| crystal | symmetry | system | method | remark | surface energy per unit area [J/m2] |
|---|---|---|---|---|---|
| SnTi2CaO6 | Pmn21, #31 | (210) facet | DFT (r2SCAN) | - | 0.8 |
| Cd6GeO8 | Fm-3m, #225 | (331) facet | DFT (r2SCAN) | may be polar | 1.4 |
| V2InO5 | Cmcm, #63 | (100) facet | DFT (r2SCAN) | - | 1.1 |
| Zn2AsI | I-42d | (211) surface | DFT (r2SCAN) | - | 0.4 |
| NiTa2As | P21/m, #11 | (11-2) facet, nonmagnetic calculation | r2SCAN+rVV10 | - | 2.1 |
| BaSe3 | P-421m, #113 | (201) facet | r2SCAN+rVV10 | - | 0.6 |
| Bi4As2Se3 | P-3m1, #164 | (0001) facet | DFT (r2SCAN) | - | 0.1 |
| Lu3BO6 | Cmc21, #36 | (221) facet | DFT (r2SCAN) | - | 1.2 |
| PdFe2 | Fd-3m, #227 | (211) facet | DFT (r2SCAN) | - | 2.1 |
| TiZn2O4 | C2/m, #12 | (110) facet | DFT (r2SCAN) | - | 1.0 |
| GdTbP2O8 | I-4m2, #119 | (310) facet | DFT (r2SCAN) | - | 0.9 |
| Cd4Pt2Sr | P42/mnm, #136 | (211) facet | r2SCAN+rVV10 | - | 1.1 |
| Cu2ScP2 | P-3m1, #164 | (10-13) facet | DFT (r2SCAN) | - | 0.9 |
| Pt7Mn3 | C2/m, #12 | (100) facet | DFT (r2SCAN) | - | 1.8 |
| orthorhombic perovskite IrCaO3 | - | (010) facet | DFT (r2SCAN) | - | 1.4 |
| Zn4CsP3 | P4/mmm, #123 | (001) facet | r2SCAN+rVV10 | - | 0.4 |
| InSbTe2 | R3m, #160 | (01-15) facet | DFT (r2SCAN) | - | 0.2 |
| Ta2ZrC2 | Immm, #71 | (001) facet | DFT (r2SCAN) | - | 2.8 |
| CdRh4Tm3 | R-3m, #166 | (11-20) facet | DFT (r2SCAN) | - | 1.6 |
| Al3Ca3N5 | P-1, #2 | (10-1) facet | DFT (r2SCAN) | - | 1.2 |
| Cs2HgSbBr6 | Fm-3m | (110) surface | r2SCAN+rVV10 | - | 0.2 |
| Be2Ge2As3P | C2, #5 | (210) facet | r2SCAN+rVV10 | - | 1.2 |
| Tb2Co3Ge5 | Ibam | (011) surface | DFT (r2SCAN) | - | 1.4 |
| W2SnO8 | P2/c, #13 | (111) facet | DFT (r2SCAN) | - | 0.6 |
| ScInTe2 | R-3m | (0001) surface | r2SCAN+rVV10 | - | 0.3 |
| SnCdLi2S4 | Pmn21, #31 | (120) facet | r2SCAN+rVV10 | - | 0.4 |
| In5Hg2Te2 | Cmce, #64 | (010) facet | r2SCAN+rVV10 | - | 0.5 |
| Pb6Se5 | C2/m, #12 | (10-1) facet | r2SCAN+rVV10 | - | 0.3 |
| Au4In3Pb3 | P3m1 | (10-10) surface | DFT (r2SCAN) | - | 0.6 |
| Ag2Sr5O8 | I4/mmm, #139 | (111) facet | DFT (r2SCAN) | - | 1.1 |
| ZnSnAsP | Cc | (130) surface | r2SCAN+rVV10 | - | 0.9 |
| Pd3Tl2S2 | R-3m | (0001) surface | r2SCAN+rVV10 | - | 0.5 |